Simulation summary

Sr₃Ta₄O₁₂ [Im3̄, #204] was studied in r²SCAN, where its bulk modulus B0 equals 193 GPa.
Y₆Ni₂S [P2₁/c, #14] was studied in r²SCAN, where its average net Bader charge per Y atom equals 1.14 e, its average net Bader charge per Ni atom equals -2.54 e and its average net Bader charge per S atom equals -1.74 e.
Within r²SCAN, Y₂Al₃Si₂ [C2/m, #12] is found to have a volume-normalized absorption cross section of a small nanosphere in water (400–700 nm) of 11 μm²/μm³ and a volume-normalized absorption cross section of a small nanosphere in water (700–1350 nm) of 4.2 μm²/μm³.
Within r²SCAN, Ca3Rh2Ga9 [Immm] is found to have an imaginary dielectric function ε2 (interband only) at 0.5 eV of 50, an imaginary dielectric function ε2 (interband only) at 0.75 eV of 35, an imaginary dielectric function ε2 (interband only) at 1 eV of 33, an imaginary dielectric function ε2 (interband only) at 1.25 eV of 31, an imaginary dielectric function ε2 (interband only) at 1.5 eV of 25 and an imaginary dielectric function ε2 (interband only) at 2 eV of 22.
Within r²SCAN, Y₃Os [Pnma, #62] is found to have a R(450 nm) of 53 %, a R(550 nm) of 52 %, a R(633 nm) of 52 % and a R(650 nm) of 52 %.
Hf₂₇P₁₆ [Immm, #71] was studied in r²SCAN, where its shortest Hf–P bond length equals 2.58 angstrom.
Within r²SCAN, RhPtCuAl [F4̄3m, #216] is found to have an elastic constant C11 of 277 GPa, an elastic constant C12 of 187 GPa and an elastic constant C44 of 118 GPa.
Within r²SCAN, ScFe₂NiC [P4/mmm, #123] is found to have a Sc 3d PDOS per atom integrated over occupied states of 1.9, an occupied Sc 3d band centre relative to EF of -2.20 eV, a Fe 3d PDOS per atom integrated over occupied states of 6.7, an occupied Fe 3d band centre relative to EF of -2.37 eV, a Ni 3d PDOS per atom integrated over occupied states of 8.8 and an occupied Ni 3d band centre relative to EF of -2.22 eV.